Calculated properties

formula, symmetry, method, redness a* less yellowness b*
Ir3In3Ge4, Im-3m, r²SCAN, 6.0
cubic Rh₃Ga₃Ge₄, "Im-3m, cubic", r²SCAN, 7.0
rhombohedral ScInO, "R-3m, rhombohedral", r²SCAN, 8.0
trigonal Ca₃Ta₂N₄, "P-3m1, trigonal", r²SCAN, -9.0
cubic CuSeS, "P2₁3, cubic", r²SCAN+rVV10, 9.0
cubic Na₂PdSn, "F-43m, cubic", r²SCAN+rVV10, -17
cubic MgNiSn, "F-43m, cubic", r²SCAN, -8.0
LiCuGa2, Fm-3m, r²SCAN+rVV10, 1.0